DFT-r2SCAN run on polar orthorhombic HfO2 (space group 29) with cation-site Gd at 12.5% and compensating O vacancies on 3.12% of the O sublattice, (111) thin film, in-plane biaxial strain 0%, one Hf28Gd4O62 quasirandom supercell, homogeneous ferroelectric switching along the Pbcm path in which O²⁻ penetrates the cation planes (remark: not checked against measurements) finished: ferroelectric switching barrier = 189.7 meV per formula unit, relative energy of the reversed state (initial state = 0, dopants not redistributed) = 26.8 meV per formula unit, Ps along c (ΔP/2) = 70.0 μC/cm²
DFT-r2SCAN run on Ca and Zr co-doped wurtzite AlN (8.33% and 8.33% of cation sites, respectively), (0001) layer under equibiaxial strain of -2%, one Al40Ca4Zr4N48 special quasi-random cell, domain-wall-free polarity inversion through the h-BN-like layered structure (remark: not checked against measurements) finished: ferroelectric switching barrier = 508.1 meV per formula unit, relative energy of the reversed state (initial state = 0, dopants not redistributed) = 18.0 meV per formula unit, Ps along c (ΔP/2) = 132.7 μC/cm²
DFT-PBEsol run on polar orthorhombic (Pca21) HfO2 with Sr on 6.25% of the cation sites and compensating vacancies on 3.12% of the O sites, (111) film at 0% biaxial strain, one quasi-random Hf30Sr2O62 cell, uniform polarization reversal with oxygen crossing the cation planes, through Pbcm (remark: not checked against measurements) finished: ferroelectric switching barrier = 144.6 meV per formula unit, relative energy of the reversed state (initial state = 0, dopants not redistributed) = 0.0 meV per formula unit, Ps along c (ΔP/2) = 63.3 μC/cm²
DFT-PBEsol run on polar orthorhombic Hf0.5Zr0.5O2 (space group 29) with cation-site Lu at 6.25% and compensating O vacancies on 1.56% of the O sublattice, (111) thin film, in-plane biaxial strain -2%, one Hf15Zr15Lu2O63 quasirandom supercell, homogeneous ferroelectric switching with the path passing through the tetragonal polymorph (remark: not checked against measurements) finished: ferroelectric switching barrier = 39.4 meV per formula unit, relative energy of the reversed state (initial state = 0, dopants not redistributed) = 11.6 meV per formula unit, Ps along c (ΔP/2) = 53.0 μC/cm²
DFT (LDA) run on Ga,V-codoped polar orthorhombic ZrO2 (Pca2₁) with 3.12% Ga and 3.12% V on the cation sites, fully relaxed at zero stress, one Zr30GaVO64 special quasirandom structure, uniform switching path that exchanges the polar and spacer layers (remark: not checked against measurements) finished: ferroelectric switching barrier = 18.7 meV per formula unit, relative energy of the reversed state (initial state = 0, dopants not redistributed) = -0.5 meV per formula unit, Ps along c (ΔP/2) = 50.3 μC/cm²
DFT-PBEsol run on polar orthorhombic (Pca21) ZrO2 with uncompensated vacancies on 1.56% of the O sites, (001) film at +2% biaxial strain, Zr32O63 cell, uniform polarization reversal with the polar and spacer layers swapping roles (remark: not checked against measurements) finished: ferroelectric switching barrier = 27.1 meV per formula unit, relative energy of the reversed state (initial state = 0, dopants not redistributed) = 8.7 meV per formula unit, Ps along c (ΔP/2) = 47.6 μC/cm²
DFT-PBEsol run on polar orthorhombic (Pca21) Hf0.5Zr0.5O2 with Ba on 3.12% of the cation sites and compensating vacancies on 1.56% of the O sites, (001) film at +2% biaxial strain, one quasi-random Zr16Hf15BaO63 cell, uniform polarization reversal with oxygen crossing the cation planes, through Pbcm (remark: not checked against measurements) finished: ferroelectric switching barrier = 151.1 meV per formula unit, relative energy of the reversed state (initial state = 0, dopants not redistributed) = 0.8 meV per formula unit, Ps along c (ΔP/2) = 67.4 μC/cm²
DFT (LDA) run on noncentrosymmetric orthorhombic Pca2₁ polymorph of Hf0.5Zr0.5O2, (011) thin film, in-plane biaxial strain +2%, one Hf16Zr16O64 quasirandom supercell, homogeneous ferroelectric switching along the Pbcm path in which O²⁻ penetrates the cation planes (remark: not checked against measurements) finished: ferroelectric switching barrier = 145.9 meV per formula unit, Ps along c (ΔP/2) = 68.9 μC/cm²
DFT-r2SCAN run on Sc,W-codoped polar orthorhombic ZrO2 (Pca2₁) with 12.5% Sc and 6.25% W on the cation sites, cell relaxed to zero stress, single Zr26Sc4W2O64 SQS, lowest-energy polarization inversion path found with no imposed uniformity, 32 f.u. (remark: not checked against measurements) finished: ferroelectric switching barrier = 12.2 meV per formula unit
DFT-r2SCAN run on polar orthorhombic (Pca21) Hf0.5Zr0.5O2 with Y on 12.5% of the cation sites and F on 6.25% of the anion sites, stress-free, one quasi-random Hf14Zr14Y4O60F4 cell, uniform polarization reversal with the polar and spacer layers swapping roles (remark: not checked against measurements) finished: ferroelectric switching barrier = 72.5 meV per formula unit, relative energy of the reversed state (initial state = 0, dopants not redistributed) = 60.2 meV per formula unit, Ps along c (ΔP/2) = 45.5 μC/cm²
DFT-r2SCAN run on polar orthorhombic Hf0.25Zr0.75O2 (space group 29) with cation-site Gd at 6.25% and compensating O vacancies on 1.56% of the O sublattice, σ = 0, Zr23Hf7Gd2O63 SQS (one configuration), homogeneous P reversal through Pbcm, O anions traversing the metal planes (remark: not checked against measurements) finished: ferroelectric switching barrier = 146.2 meV per formula unit, relative energy of the reversed state (initial state = 0, dopants not redistributed) = 3.7 meV per formula unit, Ps along c (ΔP/2) = 67.2 μC/cm²
DFT-r2SCAN run on wurtzite AlN with Y on 33.3% of the cation sites, (0001) film at -1% biaxial strain, one quasi-random Al32Y16N48 cell, lowest unconstrained path found for polarization reversal in 48 formula units (remark: not checked against measurements) finished: ferroelectric switching barrier = 18.8 meV per formula unit
DFT (LDA) run on Si-doped wurtzite AlN with Si on 6.25% of cation sites and charge-compensating vacancies on 2.08% of cation sites, (0001) epitaxial film, -3% biaxial strain, alloy modeled by one Al44Si3N48 SQS, polarization reversal of 48 formula units along the lowest path found without constraints (remark: not checked against measurements) finished: ferroelectric switching barrier = 83.5 meV per formula unit
DFT (LDA) run on polar orthorhombic (Pca21) HfO2 with Al on 6.25% of the cation sites and Nb on 6.25% of the cation sites, (001) film at -2% biaxial strain, one quasi-random Hf28Al2Nb2O64 cell, uniform polarization reversal through the tetragonal structure (remark: not checked against measurements; the tetragonal structure is distorted) finished: ferroelectric switching barrier = 74.8 meV per formula unit, relative energy of the reversed state (initial state = 0, dopants not redistributed) = 2.6 meV per formula unit, Ps along c (ΔP/2) = 59.6 μC/cm²
DFT (LDA) run on wurtzite AlN with Ga on 16.7% of the cation sites and Lu on 16.7% of the cation sites, stress-free, one quasi-random Al32Ga8Lu8N48 cell, uniform polarization reversal through the layered hexagonal structure (remark: not checked against measurements) finished: ferroelectric switching barrier = 200.7 meV per formula unit, relative energy of the reversed state (initial state = 0, dopants not redistributed) = 0.2 meV per formula unit, Ps along c (ΔP/2) = 124.1 μC/cm²
DFT-r2SCAN run on In and Y co-doped wurtzite AlN (16.7% and 16.7% of cation sites, respectively), cell relaxed to zero stress, single Al32In8Y8N48 SQS, lowest-energy polarization inversion path found with no imposed uniformity, 48 f.u. (remark: not checked against measurements) finished: ferroelectric switching barrier = 60.7 meV per formula unit
HSE06 on r²SCAN+rVV10 geometries run on wurtzite AlN doped with O (6.25% of anion sites), charge-compensated by cation vacancies (2.08% of cation sites), (0001) film at -3% biaxial strain, Al47N45O3 cell, uniform polarization reversal through the layered hexagonal structure (remark: not checked against measurements) finished: ferroelectric switching barrier = 650.1 meV per formula unit
r²SCAN+rVV10 run on Ca,Ta-codoped polar orthorhombic Hf0.5Zr0.5O2 (Pca2₁) with 3.12% Ca and 6.25% Ta on the cation sites, σ = 0, Zr15Hf14Ta2CaO64 SQS (one configuration), homogeneous P reversal through Pbcm, O anions traversing the metal planes (remark: not checked against measurements) finished: ferroelectric switching barrier = 144.6 meV per formula unit, relative energy of the reversed state (initial state = 0, dopants not redistributed) = -0.6 meV per formula unit, Ps along c (ΔP/2) = 67.1 μC/cm²
DFT-PBEsol run on polar orthorhombic (Pca21) Hf0.5Zr0.5O2 with Mg on 6.25% of the cation sites and compensating vacancies on 3.12% of the O sites, (001) film at +2% biaxial strain, one quasi-random Hf15Zr15Mg2O62 cell, uniform polarization reversal with the polar and spacer layers swapping roles (remark: not checked against measurements) finished: ferroelectric switching barrier = 32.7 meV per formula unit, relative energy of the reversed state (initial state = 0, dopants not redistributed) = 26.2 meV per formula unit, Ps along c (ΔP/2) = 40.7 μC/cm²
HSE06 on r²SCAN+rVV10 geometries run on noncentrosymmetric orthorhombic Pca2₁ polymorph of ZrO2, (011) film, biaxial strain ε = -1%, uniform switching, spacer layer becoming polar and polar layer becoming spacer (remark: not checked against measurements) finished: ferroelectric switching barrier = 38.5 meV per formula unit
HSE06 on r²SCAN+rVV10 geometries run on B and Y co-doped wurtzite AlN (8.33% and 8.33% of cation sites, respectively), stress-free, one Al40B4Y4N48 SQS, homogeneous ferroelectric reversal along the path through the layered-hexagonal nonpolar reference (remark: not checked against measurements) finished: ferroelectric switching barrier = 270.9 meV per formula unit
DFT (LDA) run on polar orthorhombic (Pca21) HfO2 with Ca on 3.12% of the cation sites, compensating vacancies on 1.56% of the O sites and uncompensated vacancies on 3.12% of the O sites, stress-free, one quasi-random Hf31CaO61 cell, uniform polarization reversal through the tetragonal structure (remark: not checked against measurements; probably an upper bound) finished: ferroelectric switching barrier = 62.6 meV per formula unit
r²SCAN+rVV10 run on polar orthorhombic ZrO2 (space group 29) with cation-site La at 6.25% and compensating O vacancies on 1.56% of the O sublattice, (001) epitaxial film, +2% biaxial strain, alloy modeled by one Zr30La2O63 SQS, polarization reversal of 32 formula units along the lowest path found without constraints (remark: not checked against measurements) finished: ferroelectric switching barrier = 33.5 meV per formula unit
HSE06 on r²SCAN+rVV10 geometries run on Pca2₁ HfO2 with 12.5% Ti on the cation sites, (111) thin film, in-plane biaxial strain +2%, one Hf28Ti4O64 quasirandom supercell, homogeneous ferroelectric switching with the path passing through the tetragonal polymorph (remark: not checked against measurements; the tetragonal structure is distorted) finished: ferroelectric switching barrier = 52.9 meV per formula unit
DFT (LDA) run on In-doped wurtzite GaN with In on 16.7% of cation sites, (0001) epitaxial film, +2% biaxial strain, alloy modeled by one Ga40In8N48 SQS, polarization reversal of 48 formula units along the lowest path found without constraints (remark: not checked against measurements) finished: ferroelectric switching barrier = 107.0 meV per formula unit
DFT-PBEsol run on wurtzite AlN with In on 4.17% of the cation sites and Lu on 4.17% of the cation sites, stress-free, one quasi-random Al44In2Lu2N48 cell, uniform polarization reversal through the layered hexagonal structure (remark: not checked against measurements) finished: ferroelectric switching barrier = 200.7 meV per formula unit, relative energy of the reversed state (initial state = 0, dopants not redistributed) = 2.0 meV per formula unit, Ps along c (ΔP/2) = 129.5 μC/cm²
r²SCAN+rVV10 run on Be and Ge co-doped wurtzite AlN (16.7% and 16.7% of cation sites, respectively), cell relaxed to zero stress, single Al32Be8Ge8N48 SQS, lowest-energy polarization inversion path found with no imposed uniformity, 48 f.u. (remark: not checked against measurements) finished: ferroelectric switching barrier = 89.8 meV per formula unit
DFT (LDA) run on Y,V-codoped polar orthorhombic ZrO2 (Pca2₁) with 6.25% Y and 6.25% V on the cation sites, σ = 0, Zr28Y2V2O64 SQS (one configuration), homogeneous P reversal through Pbcm, O anions traversing the metal planes (remark: not checked against measurements) finished: ferroelectric switching barrier = 102.2 meV per formula unit, relative energy of the reversed state (initial state = 0, dopants not redistributed) = 5.8 meV per formula unit, Ps along c (ΔP/2) = 72.8 μC/cm²
HSE06 on r²SCAN+rVV10 geometries run on polar orthorhombic Hf0.5Zr0.5O2 (space group 29) with cation-site Ca at 6.25% and compensating O vacancies on 3.12% of the O sublattice, (111) thin film, in-plane biaxial strain +2%, one Hf15Zr15Ca2O62 quasirandom supercell, homogeneous ferroelectric switching along the Pbcm path in which O²⁻ penetrates the cation planes (remark: not checked against measurements) finished: ferroelectric switching barrier = 170.5 meV per formula unit
DFT (LDA) run on polar orthorhombic HfO2 (space group 29) with cation-site Er at 6.25% and compensating O vacancies on 1.56% of the O sublattice, (111) thin film, in-plane biaxial strain +2%, one Hf30Er2O63 quasirandom supercell, homogeneous ferroelectric switching with the path passing through the tetragonal polymorph (remark: not checked against measurements; the tetragonal structure is distorted) finished: ferroelectric switching barrier = 43.2 meV per formula unit, relative energy of the reversed state (initial state = 0, dopants not redistributed) = 11.1 meV per formula unit, Ps along c (ΔP/2) = 47.3 μC/cm²
HSE06 on r²SCAN+rVV10 geometries run on B and Gd co-doped wurtzite AlN (12.5% and 12.5% of cation sites, respectively), stress-free, one Al36B6Gd6N48 SQS, homogeneous ferroelectric reversal along the path through the layered-hexagonal nonpolar reference (remark: not checked against measurements) finished: ferroelectric switching barrier = 289.0 meV per formula unit
r²SCAN+rVV10 run on polar orthorhombic (Pca21) HfO2 with Mg on 6.25% of the cation sites and compensating vacancies on 3.12% of the O sites, (001) film at -2% biaxial strain, one quasi-random Hf30Mg2O62 cell, uniform polarization reversal through the tetragonal structure (remark: not checked against measurements; the tetragonal structure is distorted) finished: ferroelectric switching barrier = 47.9 meV per formula unit, relative energy of the reversed state (initial state = 0, dopants not redistributed) = 8.5 meV per formula unit, Ps along c (ΔP/2) = 50.9 μC/cm²